Computed values

A P substitutional on Si (P_{Si}) in disilicon dinitride oxide (Si2N2O) (space group Cmc2_1) (charge -2, spin 1/2, about C1 symmetry, nucleus: N with 2 Si at 1.63 Å, 2.68 Å from the atom with the most spin) was studied in DFT-HSE06 (remark: this charge is never the stable one), where its ¹⁴N isotropic hyperfine coupling constant equals 26.2 MHz, its ¹⁴N anisotropic hyperfine constant b (A∥ = a + 2b) equals 3.85 MHz, its ¹⁴N quadrupole coupling constant e²qQ/h equals 1.05 MHz, its asymmetry parameter η equals 0.45, its integrated spin magnetization in the atom's Voronoi volume equals 0.084 electrons and its local s-channel spin population (PAW-sphere projection) equals 0.009 electrons.
The Al–vacancy complex (Al_{Ga}–Va_{Ga}) in wurtzite gallium(III) nitride (space group P6_3mc) (charge 0, spin 3/2, about Cs symmetry, nucleus: N with 3 Ga at 1.91 to 1.92 Å, 3.49 Å from the atom with the most spin) was studied in DFT-HSE06, where its ¹⁴N isotropic hyperfine coupling constant equals 12.7 MHz, its ¹⁴N anisotropic hyperfine constant b (A∥ = a + 2b) equals 10.6 MHz, its ¹⁴N quadrupole coupling constant e²qQ/h equals 3.06 MHz, its asymmetry parameter η equals 0.06, its integrated spin magnetization in the atom's Voronoi volume equals 0.683 electrons and its local s-channel spin population (PAW-sphere projection) equals 0.022 electrons.
A Si self-interstitial (Si_{i}) in β-trisilicon tetranitride (charge -3, spin 1/2, about C3h symmetry, nucleus: N with 3 Si at 1.70 to 1.81 Å, 3.01 Å from the atom with the most spin, mean of 6 alike) was studied in DFT-HSE06, where its ¹⁴N isotropic hyperfine coupling constant equals 4.09 MHz, its ¹⁴N anisotropic hyperfine constant b (A∥ = a + 2b) equals 1.61 MHz, its ¹⁴N quadrupole coupling constant e²qQ/h equals -2.39 MHz, its asymmetry parameter η equals 0.15, its integrated spin magnetization in the atom's Voronoi volume equals 0.034 electrons and its local s-channel spin population (PAW-sphere projection) equals 0.002 electrons.
Cl on N's site in wurtzite AlN (space group P63mc) (charge -1, spin 1/2, about Cs symmetry, nucleus: N with 4 Al at 1.88 to 1.99 Å, 1.99 Å from the atom with the most spin, mean of 2 alike) was studied in DD-PBE0 on HSE06 geometries, where its ¹⁴N isotropic hyperfine coupling constant equals 13.4 MHz, its ¹⁴N anisotropic hyperfine constant b (A∥ = a + 2b) equals 1.02 MHz, its ¹⁴N quadrupole coupling constant e²qQ/h equals -0.33 MHz and its integrated spin magnetization in the atom's Voronoi volume equals 0.029 electrons.
The H–H complex (H_{i}–H_{i}) in h-boron nitride (at the measured lattice, charge +1, spin 1/2, about Cs symmetry, nucleus: N with 3 B at 1.46 Å, 1.86 Å from the atom with the most spin) was studied in DD-PBE0 on HSE06 geometries (remark: this charge is never the stable one), where its ¹⁴N isotropic hyperfine coupling constant equals 18.1 MHz, its ¹⁴N anisotropic hyperfine constant b (A∥ = a + 2b) equals 8.27 MHz, its ¹⁴N quadrupole coupling constant e²qQ/h equals 0.77 MHz and its integrated spin magnetization in the atom's Voronoi volume equals 0.148 electrons.
Within PBEsol on HSE06 geometries, the N–H complex (N_{O}–H_{i}) in monoclinic hafnium dioxide (charge -1, spin 1/2, on the O site with 3 Hf at a mean 2.08 Å, about C1 symmetry, nucleus: N with 1 H at 1.03 Å and 3 Hf at 2.10 to 2.17 Å, part of the defect, 2.15 Å from the atom with the most spin) (remark: this charge is never the stable one) is found to have a ¹⁴N isotropic hyperfine coupling constant of 0.08 MHz, a ¹⁴N anisotropic hyperfine constant b (A∥ = a + 2b) of -0.10 MHz, a ¹⁴N quadrupole coupling constant e²qQ/h of 2.53 MHz and an integrated spin magnetization in the atom's Voronoi volume of 0.005 electrons.
Within DFT-HSE06, the N–vacancy complex (N_{C}–Va_{Si}) in 3C-carborundum (3C polytype, charge 0, spin 3/2, about C3v symmetry, nucleus: N with 3 Si at 1.78 Å, part of the defect, 3.45 Å from the atom with the most spin) (remark: a state with opposed spins is lower; not HSE06's ground state) is found to have a ¹⁴N isotropic hyperfine coupling constant of 3.30 MHz, a ¹⁴N anisotropic hyperfine constant b (A∥ = a + 2b) of 0.93 MHz, a ¹⁴N quadrupole coupling constant e²qQ/h of -2.25 MHz, an asymmetry parameter η of 0.00, an integrated spin magnetization in the atom's Voronoi volume of 0.057 electrons and a local s-channel spin population (PAW-sphere projection) of 0.004 electrons.